DFT results

Task: estimate the r²SCAN result for Ni2NbIn (110) (Fm-3m, cubic) (non-spin-polarized).
Answer: work function 4.4 eV

Q: What does r2SCAN+rVV10 give for α-Zr2N2S?
A: The formation energy is -2.0 eV/atom.

Task: estimate the r2SCANh result for Ga8Nb7SbO32 (Cm).
Answer: magnetic moment 0.0 μB/atom

Q: What does r²SCAN give for La2Fe2Co15 (R-3m, rhombohedral)?
A: The bulk modulus is 134 GPa.

Task: estimate the r2SCAN+rVV10 result for Ba2Ni2Ga (R-3m).
Answer: volume 28 Å³/atom

Q: What does LDA give for La5Pb3 (P63/mcm)?
A: The density is 8.38 g/cm³, the energy above competing phases is 31 meV/atom and the states at Fermi level is 1.55 per eV per atom.

Task: estimate the RPBE result for TaW7 (P4/mmm, tetragonal).
Answer: adsorption energy of CO by RPBE -1.865 eV

Task: estimate the r²SCAN result for ordered Ge0.25Si0.75O2 (Immm, orthorhombic).
Answer: volume 8 Å³/atom

Task: estimate the r2SCAN+rVV10 result for ordered Mg0.5Cd0.5Te (11-20) (P3m1, trigonal).
Answer: surface energy 0.4 J/m2

Q: What does r²SCAN give for the neutral O vacancy in HfSn2O6 (Pnnm, orthorhombic)?
A: The change of the net moment by a vacancy is 0.00 μB.

Q: What does r²SCAN give for LaMg6Ag4 (21-31) (P-6m2, hexagonal)?
A: The surface energy is 0.9 J/m2.

Q: What does HSE06 give for CsAuSnS3 (C2/m, monoclinic)?
A: The calculated band gap is 2.5 eV.

Task: estimate the r2SCAN+U result for LuMoO3 (Pnma).
Answer: calculated least direct gap 3.35 eV

Task: estimate the HSE06 result for Li8As2Se (Immm).
Answer: calculated band gap 1.8 eV

Q: What does r2SCANh give for Ba3Fe3Ge2NbO14 (P321)?
A: The calculated least direct gap is 3.71 eV, the calculated band gap with spin-orbit coupling is 3.49 eV, the density is 5.07 g/cm³ and the energy above competing phases is 2 meV/atom.

Q: What does r²SCAN give for La4Ir2Cl (R-3m, rhombohedral)?
A: The volume is 32 Å³/atom.